Simulation summary

formula, space group, system, method, remark, result
Pb2S3, P21/c, -, DFT-PBEsol, -, E_form -0.19 eV/atom
CaHfO3, P63/mmc, -, DFT-PBEsol, -, electron effective mass m* 0.46 m_e
Al3SiCP2N, "Pm, monoclinic", -, DFT-r2SCAN, -, electron effective mass m* 0.31 m_e
Cu2PdSn, "R3m, rhombohedral", under 2.5 GPa pressure, EV93, -, DOS near EF (about ±0.2 eV) 0.315 states/eV per atom
InAlTe2, "R3m, rhombohedral", -, DFT-HSE06, -, computed band gap 0.00 eV
F, "R-3m, rhombohedral", under 2 GPa pressure, rVV10, doubtful: two programs disagree under rVV10, hole effective mass mh* harmonically averaged over directions 2.925 m_e
In3GaTe4, -, "2D sheet, uniaxial strain of +0.75% parallel to the shortest primitive vector", rSCAN, -, computed smallest valence-to-conduction band gap at the same k-point 1.617 eV
Ti4NiGaN2, P-6m2, -0.5% uniaxial strain along [1-100], LAK, -, DOS near EF (about ±0.2 eV) 0.627 states/eV per atom
RbVN2, "Fd-3m, cubic", -, DFT-HSE06, -, incompressibility 119 GPa
BaLaPSe, "R3m, rhombohedral", lattice fixed to that of SrLaPSe, LAK, -, hole effective mass mh* harmonically averaged over directions 0.847 m_e
Ba2SnO4, "Fddd, orthorhombic", -, rigid-ion Morse (force field), without LO-TO splitting, highest phonon wavenumber at q = 0 (without LO–TO splitting) 758 cm⁻¹
Ca2Ir3As4, "P4mm, tetragonal", "ε_[001] = +1.5%, uniaxial", rev-vdW-DF2, doubtful, DOS near EF (about ±0.2 eV) 0.408 states/eV per atom
InAlPAs, "P3m1, trigonal", -, SevenNet-0 (machine-learned potential), -, elastic stiffness c44 24.06 GPa; Hill-averaged Poisson ratio 0.322; empirically estimated Vickers hardness 3.986 GPa; polycrystalline longitudinal sound velocity 4.924 km/s; polycrystalline transverse sound velocity 2.524 km/s; Debye characteristic temperature from elastic data 288.6 K
SnGeSi6, "P1, triclinic", -, DFT-PBEsol, -, ΔE vs. I-4 order -1.487 meV/atom
BaCu2GeS4, I222, -, PET-OMAD-S (machine-learned potential), -, min. optical phonon freq. at Γ (imag. as negative) -38.00 cm⁻¹
HfZrTi2O8, "P422, tetragonal", -, SCAN, -, computed band gap 3.39 eV